{"formula": "Hg3AsClI2", "sg": "Pm, No. 6", "xc": "DFT-HSE06", "effective mass of electrons [m0]": 0.13}
{"formula": "Sc2In2C", "sg": "R-3m, No. 166", "xc": "optPBE-vdW", "average volume per atom [Å³ per atom]": 21}
{"formula": "Zr2CuAl", "sg": "Pmmm, No. 47", "xc": "DFT-r2SCAN", "formation energy from the elements [eV per atom]": -0.3}
{"formula": "Sr2NiCu", "sg": "R3m, No. 160", "xc": "DFT-r2SCAN", "wavenumber of the lowest-lying optical phonon at the Brillouin zone centre (negative if imaginary) [cm⁻¹]": 72.62}
{"formula": "IrC", "sg": "P6_3/mmc, No. 194", "xc": "DFT-PBEsol", "remark": "without LO-TO splitting", "highest-frequency Γ mode without LO–TO splitting [cm⁻¹]": 136}
{"formula": "Sc4Se4TeS", "sg": "C2/m", "xc": "DFT-PBEsol", "formation energy from the elements [eV per atom]": -1.6}
{"formula": "Hf2CS", "sg": "R-3m, No. 166", "xc": "rSCAN", "remark": "doubtful: it includes the strain energy of another functional's geometry", "formation energy from the elements [eV per atom]": -1.5}
{"formula": "LaZn3Ga", "sg": "I4mm, No. 107", "xc": "DFT-HSE06", "DOS within ~0.2 eV of E_F [states/eV per atom]": 0.333}